When Mo((CH3)3CN)2(N(CH3)2)2 adsorbed on Mo(110) precovered with 4.6 O per nm² (cell cross-section 1.75 nm^2) is calculated with rev-vdW-DF2, the shortest adsorbate-surface Mo-Mo bond length is 2.66 Å, the minimum bond length from adsorbed-species nitrogen to surface molybdenum is 1.95 Å, the C–C bond length in the adsorbate is 1.54 Å, the d_max(Mo-N) within the adsorbate is 2.19 Å and the d_max(C-N) within the adsorbate is 1.50 Å.